Q: What does r2SCAN+D3(BJ) give for a neutral missing titanium atom (6-fold site) in Ti3InN2 (P63/mmc) (48-atom simulation cell, with respect to the elemental phases)?
A: The defect formation enthalpy ΔHf is 3.50 eV.